tetragonal PdV2 (P4/nmm, tetragonal) by PET-OMAD-S (machine-learned potential) → VRH shear modulus G 50.81 GPa, E_VRH 139.8 GPa, C11 242.1 GPa, C12 159.8 GPa, C13 163.4 GPa, C33 233.7 GPa
cubic GaSr3O (Pm-3m, cubic) by MACE-MPA-0 (machine-learned potential) → VRH shear modulus G 26.38 GPa, E_VRH 63.86 GPa, C11 62.32 GPa, C12 23.94 GPa, C44 32.65 GPa, ν (Hill average) 0.210
orthorhombic Ga3NPAs (Imm2, orthorhombic) by r2SCAN → VRH shear modulus G 61.99 GPa, E_VRH 154.7 GPa, ν (Hill average) 0.248, Vickers hardness HV from an empirical formula 9.361 GPa, longitudinal acoustic velocity (polycrystalline average) 5.988 km s⁻¹
tetragonal ordered InSb0.5P0.5 (P-4m2, tetragonal) by PET-MAD-S 1.6+D3(BJ) (machine-learned potential) → VRH shear modulus G 24.20 GPa, E_VRH 63.20 GPa, C11 92.26 GPa, C12 26.54 GPa, C13 43.72 GPa, C33 76.44 GPa
Ga3Al2P2Sb3 (R3m) by PET-MAD-S 1.6 (machine-learned potential) → VRH shear modulus G 33.91 GPa, E_VRH 85.40 GPa, C11 106.7 GPa, C12 35.51 GPa, C13 31.10 GPa, C33 124.0 GPa
cubic IrMnTe (F-43m, cubic) by MACE-MPA-0 (machine-learned potential) → VRH shear modulus G 33.47 GPa, E_VRH 92.11 GPa, C11 167.1 GPa, C12 102.2 GPa, C44 34.20 GPa, ν (Hill average) 0.376
monoclinic Lu4S2TeSeH4 (C2/m, monoclinic) by PET-OMAD-S (machine-learned potential) → VRH shear modulus G 49.02 GPa, E_VRH 122.9 GPa, ν (Hill average) 0.253, longitudinal acoustic velocity (polycrystalline average) 4.066 km s⁻¹, speed of sound (shear waves, polycrystal) 2.336 km s⁻¹, Debye temperature derived from elastic moduli 313.1 K
rhombohedral RhLaF6 (R-3, rhombohedral) by PBEsol → VRH shear modulus G 11.41 GPa, E_VRH 18.03 GPa, C11 18.41 GPa, C12 -14.02 GPa, C13 4.52 GPa